Computed values

We ran r2SCAN+SOC on Si substituting for Al (next to 6 Al, 2 Cu, 2 Ti and 2 W) in Ti2WCuAl8 in Amm2 (1 in 24) (remark: doubtful: it includes the strain energy of another functional's geometry) and found that its ΔE_sub is 0.33 eV.
We ran DFT-PBEsol on Pt substituting for Si in C40 CrSi2 in P6222 (1 in 18) and found that its ΔE_sub is 1.35 eV.
When N substituting for O (site 1 of 9) in US2O9 in P-1 (1 in 18) is calculated with DFT-r2SCAN, the ΔE_sub is 4.74 eV.
We ran DFT-HSE06 on titanium-site manganese in In3IrPdTi3 in P-6, hexagonal (1 in 9) (remark: doubtful: the cells may be in different spin or electronic states, so their differences needn't come from the stated change) and found that its ΔE_sub is 0.43 eV.
When platinum-site vanadium in fluorite-type PtSn2 (1 in 8) is calculated with revTPSS (remark: doubtful: it includes the strain energy of another functional's geometry), the ΔE_sub is 1.84 eV.
When phosphorus-site tin in HfP2S6 in Fdd2, orthorhombic (1 in 8) is calculated with PET-MAD-S 1.6 (machine-learned potential), the ΔE_sub is 1.10 eV.
We ran r2SCAN+SOC on bismuth-site tin in AgBiFr2I6 in Fm-3m, cubic (1 in 4) (remark: doubtful: it includes the strain energy of another functional's geometry) and found that its ΔE_sub is -0.07 eV.
When Ba substituting for Cs in CsKPdH4 in I-4m2 (1 in 4) is calculated with MS1 (remark: doubtful: it includes the strain energy of another functional's geometry), the ΔE_sub is -0.60 eV.
When silicon-site magnesium (site 3 of 5) in GeSi in Pmm2, orthorhombic (1 in 16) is calculated with DFT-PBEsol, the ΔE_sub is 1.61 eV.
We ran DFT-HSE06 on tellurium-site arsenic (6-fold site) in CsTe3YZn in Cmcm, orthorhombic (1 in 18) and found that its ΔE_sub is 2.24 eV.
When Lu substituting for Y (15-fold site) in Y5Sn3 in P63/mcm (1 in 20) is calculated with DFT-r2SCAN, the ΔE_sub is 0.29 eV.
When Pt substituting for Ag (14-fold site) in La4PdAg3 in P4/mmm (1 in 12) is calculated with AM05 (remark: doubtful: it includes the strain energy of another functional's geometry), the ΔE_sub is -1.66 eV.